{"formula": "TiSi₂ (titanium disilicide)", "sg": "#63", "case": "Bᵢ center, lowest-energy site, B coordinated by 3 Si and 2 Ti", "xc": "r²SCAN", "lowest of the three local vibrational mode energies of B (host atoms fixed) [meV]": 68, "intermediate ħω of the three localized B modes in a rigid host lattice [meV]": 99, "highest vibrational mode energy ħω of B (host atoms fixed) [meV]": 99}
{"formula": "Pd₂Si (dipalladium silicide)", "sg": "#189", "case": "interstitial B diffusion, highest TS for 3D diffusion, B coordination: 4 Pd + 2 Si, off-lattice host Si", "xc": "r²SCAN", "vibrational quantum of B for the lower of two modes orthogonal to the reaction coordinate (rigid host) [meV]": 75, "energy ħω of the higher of the two B modes transverse to the diffusion path (frozen lattice) [meV]": 83}
{"formula": "WN (tungsten mononitride)", "sg": "#221", "case": "Bᵢ center, lowest-energy site, B coordinated by 6 W", "xc": "r²SCAN", "lowest of the three local vibrational mode energies of B (host atoms fixed) [meV]": 95, "intermediate ħω of the three localized B modes in a rigid host lattice [meV]": 95, "highest vibrational mode energy ħω of B (host atoms fixed) [meV]": 95}